Simulation summary

* Pb4AtI7 (Cm): r2SCAN (remark: doubtful: it includes the strain energy of another functional's geometry) E_mix (ref. PbAt2 and PbI2, both P63mc) 0.106 meV atom⁻¹
* Pb4At7I (Cm): HSE06 (remark: doubtful: it includes the strain energy of another functional's geometry) E_mix (ref. PbAt2 and PbI2, both P63mc) 0.111 meV atom⁻¹